Q: What does the RPA on parting layers (on PBEsol's orbitals, with r2SCAN+rVV10's spacing and relaxation) give for 2H-tin disulfide?
A: The exfoliation energy by the RPA is 15.8 meV/Å².